1. (010)-oriented 180° domain boundary in polar orthorhombic ZrO2, space group Pca2_1, with the tetragonal pattern reversed and the polar layers in register, which is locally Pbca, strained across the polar axis by 0% along a and +3% along b: DFT-PBEsol (remark: not checked against measurements) domain wall formation energy per unit area 8.3 mJ/m², wall-migration barrier for the entire wall advancing one step, each O staying in its own cation tetrahedron 446.2 mJ/m², ΔP across the wall (O staying in its cation tetrahedron) 99.2 μC/cm²
2. (010)-oriented 180° domain boundary in polar orthorhombic HfO2, space group Pca2_1, tetragonal distortion pattern preserved, polar layers offset by half a unit cell, strain perpendicular to the polar axis of 0% along a and +3% along b: LDA on r2SCAN+rVV10 geometries (remark: not checked against measurements) domain wall formation energy per unit area 353 mJ/m², wall-migration barrier for the entire wall advancing one step, each O staying in its own cation tetrahedron 89.6 mJ/m²
3. the 180° domain wall on (100) in polar orthorhombic (Pca21) Hf0.5Zr0.5O2, with the tetragonal pattern kept and the polar layers shifted by half a cell, cations ordered in planes that alternate along c, at -3% biaxial strain across the polar axis: r2SCAN+rVV10 (remark: not checked against measurements) domain wall formation energy per unit area 550.2 mJ/m², wall-migration barrier for the entire wall advancing one step, each O staying in its own cation tetrahedron 9.7 mJ/m², ΔP across the wall (O staying in its cation tetrahedron) 127.5 μC/cm², expansion perpendicular to the domain wall -6 pm